First-principles data

C8H9BrN2O3 (P-1) | HSE03+SOC (remark: doubtful) | mean electron mass: 4.09 electron masses
As2STe2 (R-3m) | TM | mean electron mass: 0.10 electron masses
CsNaTa2O6 (Amm2) | r2SCAN+rVV10 | mean electron mass: 0.51 electron masses
KLaHf2O6 (P4/mmm) | r2SCAN (remark: doubtful) | mean electron mass: 0.62 electron masses
RbPbRhF6 (F-43m), under 2 GPa pressure | PBEsol | mean electron mass: 0.80 electron masses
Cs2CaZn2S4 (C2/m), -1% strain applied along the [010] axis | r2SCAN+D3(BJ)-ATM | mean electron mass: 0.32 electron masses
monoclinic Cu2SiS3, (001) biaxial strain, ε = -1.5% | PBEsol | mean electron mass: 0.23 electron masses
Zr2Pt2GaBi (I-42d), +2% biaxial strain in the (110) plane | r2SCAN+D3(BJ)-ATM | mean electron mass: 0.82 electron masses
Sr2GeO2S2 (C2/m) | r2SCAN (remark: doubtful: the result may have an error that comes from the set-up or the analysis) | mean electron mass: 0.69 electron masses
C6H7FO3 (P1), under 2 GPa pressure | mBEEF | mean electron mass: 2.04 electron masses
Al2Se3 (I41md) | WC | mean electron mass: 0.30 electron masses
SrHgF4 (Cmcm) | r2SCAN | mean electron mass: 0.54 electron masses
Mg2Pb3Se3S2 (Imm2) | r2SCAN | mean electron mass: 0.29 electron masses
NiAs-type magnesium telluride (P6_3/mmc), (0001) biaxial strain, ε = +1.5% | r2SCAN | mean electron mass: 0.29 electron masses
Sc2In2Al3N7 (Cm), -2.4% uniaxial strain along [010], other dimensions held | PBEsol | mean electron mass: 0.85 electron masses
LiSc2BiO6 (R3), (0001) biaxial strain, ε = -0.75% | PBEsol | mean electron mass: 0.72 electron masses
Sn3Cd3SSe5 (P3m1), at the lattice parameters of Pb3Cd3SSe5 | PBEsol | mean electron mass: 0.21 electron masses
tetragonal double perovskite Cs2AgAuCl6, ε = +2.4% along [001], all other strain components zero | PBEsol | mean electron mass: 0.30 electron masses
WZ gallium(III) arsenide, (11-20) biaxial strain, ε = +3% | r2SCAN | mean electron mass: 0.03 electron masses [measured: unstrained GaAs (phase not stated): electron mass = 0.067 m_e (isotropic)]
C26H18Se2 (P-1), under 2 GPa pressure | rVV10 (remark: doubtful: two programs disagree under rVV10) | mean electron mass: 4.89 electron masses
Ag2Al2STe3 (P1), P1 ordered phase, 42% dissimilar pairs | LDA | mean electron mass: 0.12 electron masses
LiSeAsS (Cm), -1% biaxial strain in the (100) plane | r2SCAN (remark: doubtful) | mean electron mass: 0.11 electron masses
SrZn5Te6 (C2/m) | r2SCAN | mean electron mass: 0.44 electron masses
Ag2UO4 (I4/mmm) | rVV10+U | mean electron mass: 0.45 electron masses
Rb2SCl4Br2 (I4/mmm) | r2SCAN | mean electron mass: 0.50 electron masses
Na4AlGa3O8 (P1) | r2SCAN | mean electron mass: 0.39 electron masses
FrLiHgSe2 (I-4m2) | SCAN | mean electron mass: 0.14 electron masses
K3RbZnP2 (R3m) | r2SCAN | mean electron mass: 0.30 electron masses
Zn4S2SeTe (P3m1), ε = +2% along [0001], all other strain components zero | GLLB-SC | mean electron mass: 0.15 electron masses
C10H24N2O4 (C2/m) | LDA | mean electron mass: 4.83 electron masses
CsTl2TaSe4 (I-42m) | optB88-vdW (remark: doubtful) | mean electron mass: 1.21 electron masses
MgCdCl2 (P6_3/mmc) | LDA (remark: doubtful: the gap is so narrow that the bands may be inverted) | mean electron mass: 0.17 electron masses